Computed values

compound  space group  system  method  remark  isotropic hyperfine parameter a for zirconium-91 [MHz]
baddeleyite (O2Zr)  -  C interstitial (C_i), charge -1, spin 1/2, about C1 symmetry, nucleus: Zr with 7 O at 2.05 to 2.34 Å and 1 C at 2.47 Å, 2.47 Å from the atom with the most spin  DD-PBE0 on HSE06 geometries  this charge is never the stable one; the isotropic part is numerically unsure by about 3 MHz; the isotropic part lacks core polarization  8.40
ordered Hf0.5Zr0.5O2  Pc, No. 7  substitutional F impurity at the O site complexed with a H interstitial (F_O–H_i), polar orthorhombic phase, Hf and Zr in alternate (001) planes, charge +1, spin 1/2, on the O site with 1 Hf and 2 Zr at a mean 2.11 Å, about C1 symmetry, nucleus: Zr with 7 O at 2.07 to 2.21 Å, 3.34 Å from the atom with the most spin  HSE06 hybrid DFT  hardly checked against measurements for such a metal; this charge is never the stable one; much of the isotropic part may be the PAW potential's error; the isotropic part is numerically unsure by about 3 MHz; the orbital term is left out, and may be large; the isotropic part lacks core polarization  16.1